Simulation summary

With HSE, we obtain for Sb<sub>2</sub>P<sub>4</sub>O<sub>13</sub> (C2/c) a calculated direct band gap of 5.98 eV, a calculated energy gap including spin-orbit interaction of 5.87 eV and a calculated lowest direct energy gap with spin–orbit effects of 5.90 eV.
Calculations on AgNbF<sub>6</sub> (P4<sub>2</sub>/mcm) with HSE yield a calculated direct band gap of 4.73 eV, a calculated energy gap including spin-orbit interaction of 4.59 eV and a calculated lowest direct energy gap with spin–orbit effects of 4.59 eV.